Calculated properties

| crystal | symmetry | theory | result |
|---|---|---|---|
| Hg$_4$CuNi | No. 123 | DFT (r2SCAN) | calculated band gap 0.00 eV |
| V$_3$TiC$_4$ | No. 221 | DFT (r2SCAN) | formation energy -0.63 eV/atom |
| Ti$_5$Na$_2$O$_8$N$_2$ | No. 8 | r2SCAN+rVV10 | formation energy -2.77 eV/atom |
| AuO | C2/m | r2SCAN+rVV10 | volume per atom 14.9 Å3/atom |